TiPt<sub>8</sub> (space group I4/mmm), uniaxial [001] strain of -0.5% / PBEsol / electronic DOS in a window of about ±0.2 eV centered on the Fermi energy 0.908 states/eV per atom / elastic strain energy 0.220 meV per atom / uniaxial stress σ (positive in tension) -0.919 GPa
Pt<sub>4</sub>S<sub>5</sub>Te<sub>3</sub> (space group Pm), shear strain of +3% between the [100] and [010] directions / rev-vdW-DF2 / electronic DOS in a window of about ±0.4 eV centered on the Fermi energy 0.313 states/eV per atom / elastic strain energy 3.361 meV per atom / τ 1.733 GPa
Zr<sub>2</sub>PtPd (space group P2<sub>1</sub>/m) / r2SCAN / formation enthalpy -1.0 eV per atom
C<sub>14</sub>H<sub>4</sub>S<sub>12</sub> (space group P-1), at 4 GPa / r2SCAN+rVV10 / calculated min. direct gap 0.777 eV
MnB<sub>2</sub> (space group Pmmn) / PBEsol+DMFT / calculated E<sub>gap</sub> 0.0 eV; vs measured: MnB2 (P6/mmm): band gap = 0 eV (a metal, no gap)
Sn<sub>5</sub>Se<sub>6</sub> (space group R-3m) / r2SCAN+rVV10 / formation enthalpy -0.4 eV per atom
TiV<sub>3</sub>Pb<sub>2</sub>Ge<sub>2</sub> (space group P3m1) / r2SCAN+rVV10 / formation enthalpy 0.1 eV per atom
CH<sub>2</sub>As<sub>4</sub> (space group P1) / r2SCAN+D3(BJ) / density ρ 3.911 g cm⁻³ / average nearest-neighbor distance ⟨d<sub>NN</sub>⟩ 1.701 angstrom / a-axis length 3.699 angstrom / lattice constant b 6.095 angstrom / c lattice constant 6.249 angstrom / avg. 1NN shell distance (As site) 2.222 angstrom
Zn<sub>2</sub>HgSe<sub>2</sub>Te (space group Cm) / TPSSh / calculated min. direct gap 1.118 eV
D1a WNi<sub>4</sub> / RPA@r2SCAN / formation enthalpy 0.0 eV per atom
ScCuSSe (space group C2/m) / r2SCAN / conduction-band effective mass 0.96 m₀
IrCu<sub>5</sub> (space group R32), -0.75% (10-10) biaxial strain / LDA / electronic DOS in a window of about ±0.2 eV centered on the Fermi energy 0.454 states/eV per atom
InAl<sub>3</sub>P<sub>2</sub>SbAs (space group Cm), +2% (100) biaxial strain / HSE06 / a-axis length 13.40 angstrom / lattice constant b 4.180 angstrom / c lattice constant 7.260 angstrom / density ρ 3.771 g cm⁻³ / average nearest-neighbor distance ⟨d<sub>NN</sub>⟩ 2.449 angstrom / minimum first-shell coordination distance d<sub>min</sub> of As 2.473 angstrom
PNO<sub>2</sub>F<sub>6</sub> (space group C2/m) / r2SCAN+D3(BJ) (remark: doubtful: it includes the strain energy of another functional's geometry) / formation enthalpy -1.9 eV per atom
HfZr<sub>2</sub>C<sub>2</sub> (space group Immm) / PBEsol / Debye temperature Θ<sub>D</sub> from the average sound velocity 493.9 K
C<sub>6</sub>H<sub>4</sub>BCl<sub>3</sub>N<sub>2</sub>Te (space group C2/m) / rVV10 (remark: without LO-TO splitting) / ω<sub>max</sub>(Γ) 3153 cm-1
CdSc<sub>2</sub>Zr (space group P4/mmm), +0.75% (001) biaxial strain / PBEsol / calculated E<sub>gap</sub> 0.0 eV
BaYSe2Cl (space group P4/mmm) / HSE06 / formation enthalpy -2.2 eV per atom
C<sub>8</sub>H<sub>6</sub>N<sub>2</sub>O<sub>2</sub>Te<sub>4</sub> (space group P-1), -1% (010) biaxial strain / r2SCAN+D3(BJ) / a-axis length 4.145 angstrom / lattice constant b 6.882 angstrom / c lattice constant 11.59 angstrom / density ρ 3.524 g cm⁻³ / average nearest-neighbor distance ⟨d<sub>NN</sub>⟩ 1.364 angstrom / minimum first-shell coordination distance d<sub>min</sub> of H 1.086 angstrom
Cs<sub>2</sub>AgPbBr<sub>5</sub>Cl (space group I4mm) / PET-OMAD-S (machine-learned potential) / V/N 34 Å³ per atom
Ta2Se3 (space group P21/m), +3% biaxial strain in the (001) plane / OFR2 / electronic DOS in a window of about ±0.2 eV centered on the Fermi energy 0.425 states/eV per atom
Pt<sub>4</sub>CoNi (space group P4/nmm), shear strain of +1.5% between the [110] and [001] directions / PBEsol+DMFT / largest screened d-shell local moment in the paramagnetic phase 1.335 μ_B / instantaneous d-shell moment (maximum over sites) 1.807 μ_B / QP mass enhancement 2.102
Ba<sub>2</sub>PtIrSb<sub>2</sub> (space group P-6m2) / LDA / C<sub>33</sub> 79.43 GPa / C<sub>44</sub> 28.36 GPa / ν<sub>VRH</sub> 0.354 / longitudinal wave velocity of the polycrystalline aggregate 3.470 km/s / transverse wave speed c<sub>T</sub> in a polycrystalline solid 1.651 km/s / Debye temperature Θ<sub>D</sub> from the average sound velocity 182.5 K
Ta2IrAl3 (space group P63/mmc) / TPSS (remark: doubtful: it includes the strain energy of another functional's geometry) / formation enthalpy -0.6 eV per atom